compound; space group; case; method; result
ordered MoS1.5Se0.5; -; isolated sheet; r²SCAN; "lattice constant a 3.217 Å; lattice constant b 11.13 Å; mean distance to the nearest neighbour 2.423 Å; height between the outermost atoms 3.468 Å; mean distance from Se to its 3 nearest neighbours 2.532 Å"
MgAl2; P-3m1, #164; (11-20) facet, t_film = 4.4 Å; LDA; calculated band gap 0.00 eV
Pb3SeTe2; P-3m1, #164; (10-10) facet, t_film = 11.6 Å; MACE-MPA-0 (machine-learned potential); surface energy 0.27 J/m²
RuCuAl2; Cmme, #67; (110) facet, t_film = 6.5 Å; PBE; density of states within about 0.2 eV of the Fermi level 0.518 states/eV per atom
BaSrTiO4; I4mm, #107; (100) facet, t_film = 7.9 Å; PBEsol; surface energy 0.92 J/m²
SnSi; R3m; -; PBEsol; density of states within about 0.4 eV of the Fermi level 0.195 states/eV per atom
TaNbCN; P3m1, #156; at a (0001) biaxial strain of -2.4%, indices referred to the ordered structure's axes; PBE; density of states within about 0.4 eV of the Fermi level 0.532 states/eV per atom
thortveitite-type In2Ge2O7; C2/m; (110) surface, 5.2 Å film; PBEsol; electron affinity 5.75 eV